Simulation summary

| compound | space group | case | functional | strain energy E_s [meV atom⁻¹] | avg. in-plane stress (+ = tension) [GPa] |
|---|---|---|---|---|---|
| Mg3MnO4 | Pm-3m | +1% biaxial strain in the (001) plane | PET-OMat-S (machine-learned potential) | 1.619 | 2.478 |